{"compound": "hexagonal GaN", "system": "substitutional Au on the Ga site, charge 0, spin 1, about Cs symmetry, nucleus: Ga with 4 N at 1.93 to 1.95 Å, 3.32 Å from the atom with the most spin, mean of 2 alike", "method": "r2SCAN on HSE06 geometries", "remark": "the ground state is unsure; the isotropic part lacks core polarization; in a test radical the isotropic part was over 25% off the all-electron value", "gallium-69 contact hyperfine constant [MHz]": -31.3, "anisotropic part (A∥ − a_iso)/2 of the ⁶⁹Ga hyperfine interaction [MHz]": -0.55}